First-principles data

Calculations on the (110) surface of Be2SnSiP4 (I-4) (ending in BeSnP2 over P and, on the other side, ending in P over BeSi) with DFT-r2SCAN yield a mean surface excess energy per unit area of 1.08 J m⁻², an unoccupied surface-state depth (Ec − Ess) of 0.51 eV and a directionally averaged mean tensile surface stress f of 0.5 N/m.
Calculations on the IrNiLa₂O₆ (001) surface (P2₁/c, #14) (La₂O₂ termination above 2 O and, on the other side, 2 O termination above NiIr) with DFT-r2SCAN yield a mean surface excess energy per unit area of 1.50 J m⁻² and a directionally averaged mean tensile surface stress f of 2.0 N/m.
With DFT-r2SCAN, we obtain for the Al₄PdLa (001) surface (Cmcm, #63) (Al termination above Al and LaPdAl and, on the other side, Al termination above LaPdAl) a mean surface excess energy per unit area of 1.41 J m⁻² and a directionally averaged mean tensile surface stress f of 0.6 N/m.
Calculations on the (111) surface of GdAl2 (Fd-3m) (ending in half a plane of Gd over Al and, on the other side, ending in half a plane of Gd over 3 Al) with DFT-r2SCAN yield a mean surface excess energy per unit area of 1.41 J m⁻² and a directionally averaged mean tensile surface stress f of 1.3 N/m.
With DFT-r2SCAN, we obtain for the Au₂PtRhBa₈ (001) surface (P2/m, #10) (a half-occupied layer of Ba termination above 2 Ba and RhPt and, on the other side, a half-occupied layer of Ba termination above 2 Au) a mean surface excess energy per unit area of 0.49 J m⁻² and a directionally averaged mean tensile surface stress f of 0.2 N/m.
With DFT-r2SCAN, we obtain for the In₂Au₂CaBa (101̄0) surface (P3̄m1, #164) (a half-occupied layer of BaCa termination above AuIn) a mean surface excess energy per unit area of 0.87 J m⁻² and a directionally averaged mean tensile surface stress f of 0.3 N/m.
Calculations on the In₂Cu₄TiSc (001) surface (P4/mmm, #123) (2 Cu termination above TiIn and, on the other side, ScIn termination above 2 Cu) with DFT-r2SCAN yield a mean surface excess energy per unit area of 1.59 J m⁻² and a directionally averaged mean tensile surface stress f of 2.3 N/m.
Calculations on the Fe₂Nb₄N (111) surface (Fd3̄m, #227) (3 Fe termination above 3 Nb and, on the other side, 3 Nb termination above NbN₃) with DFT-r2SCAN yield a mean surface excess energy per unit area of 2.48 J m⁻² and a directionally averaged mean tensile surface stress f of 2.8 N/m.